{"compound": "ruthenium aluminide", "space_group": "Pm-3m, no. 221", "system": "freestanding (110) thin film (t = 2.32 nm), 11 ML, T = 300 K, I ∥ [001]", "method": "PBEsol + non-self-consistent spin-orbit coupling on rescaled r²SCAN geometries", "remark": "not checked against measurements; functionals differ widely on its moments", "ballistic electrical conductance per unit transverse length [G₀/nm]": 34.7, "ballistic electrical conductance divided by cross-section area [×10¹⁵ S/m²]": 1.16, "(G_bal/A)/(G_bal/A)_bulk": 0.919, "σ/σ_bulk in the constant relaxation time approximation with τ = τ_bulk": 0.743}
{"compound": "rhodium metal", "space_group": "Fm-3m, no. 225", "system": "freestanding (100) thin film (t = 0.76 nm), 4 ML, T = 300 K, I ∥ [001]", "method": "r2SCAN", "remark": "not checked against measurements; magnetic here, unlike the bulk, perhaps spuriously; functionals differ widely on its moments", "ballistic conductance per unit width at E − EF = -0.2 eV [G₀/nm]": 18.0, "ballistic conductance per unit width at E − EF = -0.1 eV [G₀/nm]": 16.8, "ballistic conductance per unit width at E − EF = +0.1 eV [G₀/nm]": 19.2, "ballistic conductance per unit width at E − EF = +0.2 eV [G₀/nm]": 20.1}
{"compound": "iridium", "space_group": "Fm-3m, no. 225", "system": "freestanding (111) thin film (t = 0.67 nm), 3-atomic-layer slab, ordered Cl adsorption on the top side at a coverage of 7.8 × 10¹⁴ atoms/cm², conduction along [1-21] at 300 K", "method": "RPBE on rescaled r²SCAN geometries", "remark": "not checked against measurements; the adsorbed atoms are so close that they probably repel and overlap", "ballistic electrical conductance per unit transverse length [G₀/nm]": 14.1, "ballistic electrical conductance divided by cross-section area [×10¹⁵ S/m²]": 1.62, "(G_bal/A)/(G_bal/A)_bulk": 0.821, "σ/σ_bulk in the constant relaxation time approximation with τ = τ_bulk": 0.615, "ballistic conductance normalized to the clean-film value in the same crystallographic direction": 0.804}
{"compound": "Cu", "space_group": "Fm-3m", "system": "free-standing 0.21 nm thick (111) film, 1 atomic layer, 300 K, current along [1-21]", "method": "RPBE on rescaled r²SCAN geometries", "remark": "not checked against measurements", "ballistic conductance per unit width at E − EF = -0.2 eV [G₀/nm]": 3.08, "ballistic conductance per unit width at E − EF = -0.1 eV [G₀/nm]": 3.13, "ballistic conductance per unit width at E − EF = +0.1 eV [G₀/nm]": 3.23, "ballistic conductance per unit width at E − EF = +0.2 eV [G₀/nm]": 3.27}
{"compound": "MoP", "space_group": "P-6m2", "system": "free-standing 1.75 nm thick (0001) film, 11 atomic layers, both faces Mo-terminated, with 5.5 N atoms/nm² adsorbed in an ordered layer on the top face, 300 K, current along [1-100]", "method": "r2SCAN", "remark": "not checked against measurements", "ballistic conductance per unit width at E − EF = -0.2 eV [G₀/nm]": 11.5, "ballistic conductance per unit width at E − EF = -0.1 eV [G₀/nm]": 10.7, "ballistic conductance per unit width at E − EF = +0.1 eV [G₀/nm]": 9.95, "ballistic conductance per unit width at E − EF = +0.2 eV [G₀/nm]": 10.1}
{"compound": "molybdenum", "space_group": "Im-3m, no. 229", "system": "freestanding (110) thin film (t = 2.23 nm), 10 ML, T = 300 K, I ∥ [001]", "method": "r2SCAN", "remark": "not checked against measurements", "ballistic conductance per unit width at E − EF = -0.2 eV [G₀/nm]": 36.4, "ballistic conductance per unit width at E − EF = -0.1 eV [G₀/nm]": 36.3, "ballistic conductance per unit width at E − EF = +0.1 eV [G₀/nm]": 38.2, "ballistic conductance per unit width at E − EF = +0.2 eV [G₀/nm]": 40.7}
{"compound": "nickel monosilicide", "space_group": "Pnma, no. 62", "system": "freestanding (100) thin film (t = 0.77 nm), 12 atomic planes, both sides ending in Si 0.87 Å above the adjacent Ni plane as cut, ordered N overlayer adsorbed on the upper side at 5.4 atoms nm⁻², current in the [010] direction at 300 K", "method": "RPBE on rescaled r²SCAN geometries", "remark": "not checked against measurements; partly reconstructed from the ideal cut", "ballistic conductance per unit width at E − EF = -0.2 eV [G₀/nm]": 5.68, "ballistic conductance per unit width at E − EF = -0.1 eV [G₀/nm]": 5.15, "ballistic conductance per unit width at E − EF = +0.1 eV [G₀/nm]": 7.08, "ballistic conductance per unit width at E − EF = +0.2 eV [G₀/nm]": 6.79}